First-principles data

Q: What does evGW@r2SCAN give for C3H5NTe2 (space group P-1, triclinic) (at 1 GPa)?
A: The calculated band gap is 4.00 eV.

Task: estimate the r²SCAN result for Sr2V3O8 (space group C2/m, monoclinic).
Answer: calculated band gap 0.59 eV

Task: estimate the HSE result for In3Ga3P2As4 (space group P3m1, trigonal) (+2.4% biaxial strain in the (11-20) plane, other dimensions held).
Answer: calculated band gap 0.44 eV

Q: What does WC give for Co8Fe4Si3Ge (space group Pm-3m, cubic)?
A: The calculated band gap is 0.00 eV.